DFT results

Within r²SCAN, o-HfO2 (Pca2₁, polar) ((101) film, equibiaxial strain +3% (tensile positive)) (remark: not checked against measurements) is found to have a direction-averaged clamped-strain static permittivity of 27.7, an out-of-plane static relative permittivity of the film, strain-clamped of 24.2, an average ion-clamped dielectric constant ε_∞ of 4.68, a long-axis (a) static dielectric constant, strain-clamped of 20.1, a static relative permittivity ε_r along the b axis at constant strain of 30.6 and a polar-axis (c) static dielectric constant, strain-clamped of 32.4.